{"formula": "IrO2", "sg": "P4_2/mnm", "case": "Zr atom occupying an Ir lattice site, rich limits set by the pure elements or spontaneous vacancies, ignoring other compounds", "xc": "r2SCAN", "remark": "not checked against measurements", "dissolution energy of Zr from bulk Zr (Ir-rich) [eV]": -7.08, "dissolution energy of Zr from bulk Zr (O-rich) [eV]": -9.94}
{"formula": "Ni2Al3", "sg": "P-3m1", "case": "K on Ni's site", "xc": "optB86b-vdW on r2SCAN geometries", "remark": "not checked against measurements", "heat of solution of potassium (references: bulk K and bulk Ni) [eV]": 6.23}
{"formula": "TaC", "sg": "Fm-3m", "case": "bromine trapped by the tantalum vacancy, Br next to 5 Ta and 9 C, host C displaced off the lattice sites, including the vacancy's formation, Br taken from HBr with release of H2, removed Ta referred to the pure element", "xc": "r2SCAN", "remark": "not checked against measurements", "solution energy E_sol excluding zero-point energy [eV]": 9.48, "E_sol (with ZPE) [eV]": 9.50}
{"formula": "HfC", "sg": "Fm-3m", "case": "Pt on C's site, rich limits set by the pure elements or spontaneous vacancies, ignoring other compounds", "xc": "r2SCAN", "remark": "not checked against measurements", "dissolution energy of Pt from bulk Pt (Hf-rich) [eV]": 2.46, "dissolution energy of Pt from bulk Pt (C-rich) [eV]": 3.91}
{"formula": "ZrSi2", "sg": "Cmcm", "case": "Zn atom occupying a Zr lattice site", "xc": "RPBE on r2SCAN geometries", "remark": "not checked against measurements", "heat of solution of zinc (references: bulk Zn and bulk Zr) [eV]": 3.94}
{"formula": "Ta", "sg": "P4_2/mnm", "case": "H interstitial defect, most stable site, H next to 4 Ta, H taken from H2 gas", "xc": "r2SCAN", "solution energy E_sol excluding zero-point energy [eV]": -0.64, "E_sol (with ZPE) [eV]": -0.55}
{"formula": "a-MgSiO3", "case": "one Kr atom, at one cell's lowest site, centred 2.33 Å from the nearest atom of the undisturbed glass, closest contact Kr to O 2.74 Å", "xc": "r2SCAN on r2SCAN+rVV10 geometries", "remark": "not checked against measurements; a learned potential made the glass; bonds of the glass change", "insertion energy (from the gas phase, negative when bound) [eV]": 1.09}
{"formula": "Zr dissolved interstitially in amorphous silicon nitride SiN:H with 20% H", "case": "charge 0, mean over cells' lowest sites", "xc": "r2SCAN", "remark": "not checked against measurements; the glass is a bond-switching model; the guest binds to a flaw of the glass in some cells", "heat of solution relative to bulk Zr [eV]": -0.93, "incorporation energy relative to an isolated Zr atom [eV]": -6.60}
{"formula": "NbB2", "sg": "P6/mmm", "case": "Bi atom occupying a Nb lattice site", "xc": "RPBE on r2SCAN geometries", "remark": "not checked against measurements", "heat of solution of bismuth (references: bulk Bi and bulk Nb) [eV]": 8.30}
{"formula": "extra Rh atom in organosilicate glass (SiCOH), CH2 bridge fraction 25%", "case": "charge +2, Fermi level at mid-gap, mean over cells' lowest sites", "xc": "r2SCAN+rVV10 on r2SCAN geometries", "remark": "not checked against measurements; the glass is a bond-switching model", "heat of solution relative to bulk Rh [eV]": 6.87, "incorporation energy relative to an isolated Rh atom [eV]": 1.08}
{"formula": "single interstitial Ni atom in a-In2O3", "case": "charge -1, Fermi level at mid-gap, mean over cells' lowest sites", "xc": "DD-PBE0 on r2SCAN geometries", "remark": "not checked against measurements; a learned potential made the glass; charge or spin leaves the guest in some cells; an electronic state is unsure", "incorporation energy relative to an isolated Ni atom [eV]": -2.41}
{"formula": "MoSi2", "sg": "I4/mmm", "case": "Sb on Si's site", "xc": "PBEsol on r2SCAN geometries", "remark": "not checked against measurements; may not be converged with the cell's size", "heat of solution of antimony (references: bulk Sb and bulk Si) [eV]": 2.23}
{"formula": "single interstitial Zn atom in a-WO3", "case": "charge +2, Fermi level at mid-gap, mean over cells' lowest sites", "xc": "r2SCAN+rVV10 on r2SCAN geometries", "remark": "not checked against measurements; a learned potential made the glass; the glass settled further in some cells", "heat of solution relative to bulk Zn [eV]": -3.84, "incorporation energy relative to an isolated Zn atom [eV]": -5.52}
{"formula": "Ni2Si", "sg": "Pnma", "case": "Mo interstitial defect", "xc": "PBEsol on r2SCAN geometries", "remark": "not checked against measurements; it pushes an atom of Ni off its site", "heat of solution of Mo from bulk molybdenum [eV]": 4.04}
{"formula": "CoSi2", "sg": "Fm-3m", "case": "Os atom occupying a Si lattice site, rich limits set by the pure elements or spontaneous vacancies, ignoring other compounds", "xc": "r2SCAN", "remark": "not checked against measurements", "dissolution energy of Os from bulk Os (Co-rich) [eV]": 0.32, "dissolution energy of Os from bulk Os (Si-rich) [eV]": 0.93}
{"formula": "Nb4N3", "sg": "I4/mmm", "case": "Bi atom occupying a N lattice site, the lowest of the inequivalent sites, rich limits set by the pure elements or spontaneous vacancies, ignoring other compounds", "xc": "optB86b-vdW on r2SCAN geometries", "remark": "not checked against measurements", "dissolution energy of Bi from bulk Bi (Nb-rich) [eV]": 8.34, "dissolution energy of Bi from bulk Bi (N-rich) [eV]": 11.03}
{"formula": "single interstitial Y atom in a-Ir45Ta55", "case": "relaxed from the largest voids, mean over sites", "xc": "PBEsol on r2SCAN geometries", "remark": "not checked against measurements; a learned potential made the glass", "heat of solution relative to bulk Y [eV]": 0.81, "E_sol(TS) of the lowest-barrier hop, ref. bulk Y [eV]": 3.85}
{"formula": "RhSi", "sg": "Pnma", "case": "phosphorus trapped by the silicon vacancy, P next to 6 Rh and 2 Si, including the vacancy's formation, P taken from PH3 with release of H2, removed Si referred to the pure element", "xc": "RPBE on rescaled r2SCAN geometries", "remark": "not checked against measurements", "solution energy E_sol excluding zero-point energy [eV]": 0.41, "zero-point-corrected dissolution energy (zero-point term from r²SCAN) [eV]": 0.24}
{"formula": "interstitial Ni in organosilicate glass (SiCOH) with a methyl-to-Si ratio of 1", "case": "charge 0, mean over cells' lowest sites", "xc": "DD-PBE0 on r2SCAN geometries", "remark": "not checked against measurements; the glass is a bond-switching model", "incorporation energy relative to an isolated Ni atom [eV]": 0.28}
{"formula": "IrSi", "sg": "Pnma", "case": "La atom occupying an Ir lattice site, rich limits set by the pure elements or spontaneous vacancies, ignoring other compounds", "xc": "PBEsol on r2SCAN geometries", "remark": "not checked against measurements", "dissolution energy of La from bulk La (Ir-rich) [eV]": 3.08, "dissolution energy of La from bulk La (Si-rich) [eV]": 1.62}
{"formula": "HfB2", "sg": "P6/mmm", "case": "interstitial N, most stable site, N next to 2 B, N taken from N2 gas", "xc": "r2SCAN", "remark": "not checked against measurements", "solution energy E_sol excluding zero-point energy [eV]": 3.69, "E_sol (with ZPE) [eV]": 3.73}
{"formula": "TiN", "sg": "Fm-3m", "case": "Y atom occupying a Ti lattice site", "xc": "optB86b-vdW on r2SCAN geometries", "remark": "not checked against measurements", "heat of solution of yttrium (references: bulk Y and bulk Ti) [eV]": 1.52}
{"formula": "Mo3Si", "sg": "Pm-3n", "case": "carbon trapped by the silicon vacancy, C next to 6 Mo, including the vacancy's formation, C taken from diamond, removed Si referred to the pure element", "xc": "RPBE on rescaled r2SCAN geometries", "remark": "not checked against measurements", "solution energy E_sol excluding zero-point energy [eV]": 4.42}
{"formula": "Ta5N6", "sg": "P6_3/mcm", "case": "fluorine trapped by the nitrogen vacancy, F next to 4 Ta and 4 N, including the vacancy's formation, F taken from HF with release of H2, removed N referred to the pure element", "xc": "r2SCAN", "remark": "not checked against measurements; the real crystal is probably full of vacancies, unlike this ideal one", "solution energy E_sol excluding zero-point energy [eV]": 2.36, "E_sol (with ZPE) [eV]": 2.30}